Calculated properties

## the reaction cyclo[CH(Si)CHCHCHCH]* → (Cp)* + Si* on Si-terminated CoSi2(111)
rev-vdW-DF2 results
Si-C bond length in the transition state (breaking bond): 2.50 angstrom
TS imaginary mode frequency with a frozen slab (absolute value): 42 cm⁻¹
net charge on the adsorbate at the saddle point (Bader partitioning): -0.21 e
ΔE_ZPE‡ for the forward reaction: -0.04 eV

## periodic bulk crystal of InF3 (R-3c), etch reaction InF3(s) + CO(g) → InF3(CO)(g)
RPBE//r2SCAN+rVV10 results
remark: only r2SCAN+rVV10 has a lab check's verdict
overall reaction energy per removed atom: 1.64 eV

## amorphous SiO2 with 4.1 OH/nm², reaction [C11H19O2]* + RuO4 → [C11H19O2]O2RuO2* at a full inhibitor layer of 2,2,6,6-tetramethyl-3,5-heptanedione (enol) (bound by Hthd + OH* → C11H19O2* + H2O; 1.4 per nm²), 1.45 nm² surface unit cell
r2SCAN+rVV10 results
remark: not checked against measurements; one patch of a glass that a learned potential made; the reference layer relaxed to a lower form; the slab has a lower form
transition-state energy relative to the separated reactants: 0.12 eV
activation barrier relative to the adsorbed state: 0.62 eV
reaction energy from the separated reactants to the adsorbed products: -1.26 eV

## m-Hf0.5Zr0.5O2 (space group P21/c) with substitutional Y at 3.12% and Gd at 3.12% of cation sites plus charge-compensating vacancies at 1.56% of O sites, zero pressure, one Hf15Zr15YGdO63 SQS
r2SCAN+rVV10 results
density: 7.818 g/cc
ω_eff of the polar phonons: 344 cm⁻¹

## HCl on the hydrogen-terminated diamond (111) surface (one H per top-layer C atom), molecular adsorption, coverage 1.14 nm⁻²
HSE06-D3//r2SCAN+rVV10 results
remark: not checked against measurements
electronic adsorption energy ΔE_ads, exothermic negative: -0.16 eV

## amorphous In-Zn mixed oxide with a molar In-to-Zn ratio of 1:3, O atom (neighbours Zn at 1.85 Å (which has 4 O), Zn at 1.86 Å (4 O), In at 2.02 Å (6 O); 3.45 Å from the defect) at an O vacancy (charge +2; the missing O was bonded to 4 Zn; nearest metals Zn at 2.4 Å, Zn at 2.5 Å, Zn at 2.6 Å, Zn at 2.6 Å and Zn at 3.3 Å), 1 eV broadening applied, energy calibrant: measured ZnO peak
r2SCAN with half a core hole results
remark: not checked against measurements; a learned potential made the glass; includes a lasting rearrangement of the glass
O K-edge XAS peak cross-section (1st of 4 peaks): 0.82 Mb
absolute height of the 2nd of 4 peaks in the oxygen K-edge absorption spectrum: 0.77 Mb
O K-edge XANES intensity at the top of peak 3 of 4 (as a cross section): 0.83 Mb
peak absorption cross section σ_peak at the oxygen K edge (4th peak out of 4): 0.58 Mb

## Ta single atom on a free-standing 1H-MoSe2 monolayer with a single O-for-Se substitution in the top Se layer, at the top of the penetration barrier
r2SCAN+rVV10 results
Δz from the sheet mid-plane (positive upward): -1.63 angstrom
atoms-in-molecules (AIM) charge on Ta: 1.39 e
m_Hirshfeld(Ta): 0.15 μ_B
net spin magnetization: 1 μ_B
minimum Ta–Se separation: 2.32 angstrom
minimum Ta–Mo separation: 2.71 angstrom

## Pca2_1 Hf0.5Zr0.5O2 (100) slab in vacuum (6 cation layers), polar axis along c, alternating Hf and Zr planes, 3 H2O adsorbed per 26 Å² surface cell on each side
LDA on r2SCAN+rVV10 geometries results
remark: not checked against measurements; some molecules are loosely bound and turn easily; sensitive to the arrangement of H
vacuum level difference between the polar faces (positive minus negative): -1.20 eV